{"compound": "reaction Ru(C6H6)(chd)* → Ru(cyclo[CCHCHCHCHCH])(chd)* + H* on Ru(10-15)", "system": "chd: 1,3-cyclohexadiene", "method": "RPBE//rev-vdW-DF2", "remark": "this method puts whole depositions too far uphill", "reaction energy with each species adsorbed separately [eV]": -1.90}
{"compound": "bare Mo(110)", "system": "reaction Ta(NMe2)5 → Ta(NMe2)4* + NMe2* (Ta(NMe2)5 = pentakis(dimethylamido)tantalum), 1.12 nm² cell", "method": "optB88-vdW//r²SCAN+rVV10", "remark": "not checked against measurements", "reaction energy to the adsorbed products relative to the separated reactants (annealed surface) [eV]": -2.87}